2H-WS₂, hydrogen at an interstitial site neighboring tantalum incorporated on the tungsten sublattice, 2H polytype, at the measured lattice, charge 0, C2v symmetry; DFT-PBEsol; average distance between the defect H atom and 2 neighboring W atoms: 1.837 Å